First-principles data

- gas-phase reaction TaMe5 + H2S → TaMe4(SH) + CH4: transition-state theory on CCSD(T)//PBE0-D3(BJ) (remark: not checked against measurements; the barrier from the reactants' complex may be much higher) log10 of the pseudo-first-order rate coefficient (s⁻¹) at 200 °C under 100 Pa of the co-reactant -1.2, log10 of the pseudo-first-order rate coefficient (s⁻¹) at 300 °C under 100 Pa of the co-reactant -0.6, log10 of the pseudo-first-order rate coefficient (s⁻¹) at 400 °C under 100 Pa of the co-reactant -0.2
- N/Ti-terminated TiN(100) with adsorbed Ti(NH₃)I₄: rev-vdW-DF2 (remark: this method missed its lab check) ΔEf [Ti(s), HI(g), NH₃(g), H₂(g) reference] -9.12 eV
- O_i in a-In-Ga-Zn-O (In:Ga:Zn = 4:1:1), at a site where it relaxes in charge state 0 to a peroxide ion, with O–In bonds of 2.10 and 2.37 Å on one O and 2.23 and 2.28 Å on the other: DFT-r2SCAN (remark: a learned potential made the glass; not checked against measurements, and a related check on crystals missed; a single hole may be bound too weakly; one site in one model; a lower form of another sort isn't counted) correlation energy U -0.67 eV
- amorphous InGaZnO₄ with a low mass density of 4.75 g cm⁻³, Ga atom (bonded to 5 O; 3.21 Å from the defect) at an O vacancy (charge +2; the missing O was bonded to 2 In and 1 Zn; nearest metals In at 2.2 Å, Zn at 2.3 Å, In at 2.4 Å, Ga at 3.2 Å and In at 3.5 Å): DFT-r2SCAN (remark: such values missed their lab check; a learned potential made the glass; includes a lasting rearrangement of the glass) gallium-71 quadrupolar coupling C_Q 10.9 MHz, electric field gradient asymmetry parameter 0.47